First-principles data

With RPBE//rev-vdW-DF2, we obtain for the reaction CCN* → C2* + N* on Ni/Si-terminated NiSi(111) (remark: not checked against measurements) a reaction energy (each species adsorbed separately) of 0.23 eV.
Calculations on HfO2 in the tetragonal P42/nmc phase (pinned to the (001) surface mesh of the polar phase at -3% biaxial strain, own lowest-energy film orientation) with r2SCAN+rVV10 yield an effective coordination number of Hf of 6.5, a mean bond length of Hf of 2.120 Å, an effective coordination number of O of 3.3 and a mean bond length of O of 2.120 Å.
Calculations on butyl(dimethylamino)dimethylsilane adsorbed on pristine TiN(100) (in-plane cell area 1.16 nm²) with transition-state theory on rev-vdW-DF2//r2SCAN+rVV10 (remark: not checked against measurements; crowded by its periodic images) yield a Arrhenius activation energy of molecular desorption (250 °C) of 1.16 eV, a log10 of the rate constant of molecular desorption in s⁻¹ (150 °C) of 6.7, a log10 of the rate constant of molecular desorption in s⁻¹ (250 °C) of 9.3, a log10 of the rate constant of molecular desorption in s⁻¹ (350 °C) of 11.1 and a log10 of the rate constant of molecular desorption in s⁻¹ (450 °C) of 12.4.
With r²SCAN, we obtain for hexagonal SrZnSi (P63/mmc, no. 194) (r²SCAN geometry) a mean Fermi velocity of 4.61 ×10⁵ m/s.
With r2SCAN with half a core hole, we obtain for an O atom (neighbours Ga at 1.86 Å (which has 4 O), Zn at 1.95 Å (4 O), In at 2.11 Å (5 O)) in amorphous InGaZnO4 of low density (5.24 g/cm³) (defect-free, quenched sample 1, 1 eV broadening, energy scale calibrated to ZnO's measured peak) (remark: such values missed their lab check; a learned potential made the glass) an onset of the O K-edge absorption (where the cross-section reaches 0.25 Mb) of 531.60 eV, a centroid of the O K-edge absorption (over 528 to 548 eV) of 538.79 eV, a peak energy of the O K-edge absorption (1st of 3 peaks) of 536.3 eV, a peak energy of the O K-edge absorption (2nd of 3 peaks) of 538.2 eV and a peak energy of the O K-edge absorption (3rd of 3 peaks) of 544.5 eV.
With TASK on r2SCAN geometries, we obtain for SnO2 (P42/mnm) heavily doped with Mo to 1.7×10²¹ cm⁻³ (6.25% substitution of Sn) (periodic neutral impurities, r2SCAN lattice of the undoped host, spin-orbit coupling neglected) (remark: not checked against measurements) a theoretical mean energy of the second-lowest majority-spin impurity band in the gap (above the valence band edge) of 2.47 eV, a theoretical bottom of the second-lowest majority-spin impurity band in the gap (above the valence band edge) of 2.44 eV, a theoretical top of the second-lowest majority-spin impurity band in the gap (above the valence band edge) of 2.52 eV, a filling of the second-lowest majority-spin impurity band in the gap of 100 %, a share on Mo of the second-lowest majority-spin impurity band in the gap of 72 % and a share on Mo's neighbors of the second-lowest majority-spin impurity band in the gap of 19 %.
With r2SCAN+rVV10, we obtain for a short-circuited TaC(111)/Al0.67Sc0.33N(0001)/TaC(111) capacitor with a wurtzite film and Ta-terminated electrodes (monodomain layer 8 cation planes thick, lower-fraction cation ordered into zigzag chains, abrupt junctions, B1-phase TaC strained to be commensurate with the layer, plane index rising toward the interface P points to) (remark: not checked against measurements) a density of states at the Fermi level in cation plane 7 of 0.011 per eV per cation and a density of states at the Fermi level in cation plane 8 of 0.028 per eV per cation.
With optB88-vdW//rev-vdW-DF2, we obtain for the reaction BO* → B* + O* on Ir(111) (remark: the same calculation in rev-vdW-DF2 missed its lab check) an activation barrier from the adsorbed reactant of 2.29 eV.